formula & case & functional & remark & result \\
\hline
insertion channel of the gas-phase SiF$_{2}$ + HfI$_{4}$ reaction leading to Hf(SiF$_{2}$I)I$_{3}$ & - & ωB97X-D3(BJ) & the bond is only partly broken in the product & Hf-I distance (broken bond, in the product) 2.83 Å; Hf-I Mayer bond order (broken bond, in the product) 0.72; Hf-Si distance (new bond in the product) 2.68 Å; Hf-Si Mayer bond order (new bond in the product) 0.75; Si-I distance (new bond in the product) 2.66 Å; Si-I Mayer bond order (new bond in the product) 0.67 \\
intermediate in the insertion HfI$_{4}$(g) + GeH$_{2}$(g) → Hf(GeH$_{2}$I)I$_{3}$(g) & singlet, not on the pathway, new bonds present alongside those to be cleaved & ωB97X-D3(BJ) & - & Hf-I distance (bond that the reaction breaks) 2.88 Å; Hf-I Mayer bond order (bond that the reaction breaks) 0.59; Hf-Ge distance (bond that the reaction forms) 2.90 Å; Hf-Ge Mayer bond order (bond that the reaction forms) 0.43; Ge-I distance (bond that the reaction forms) 2.66 Å; Ge-I Mayer bond order (bond that the reaction forms) 0.76 \\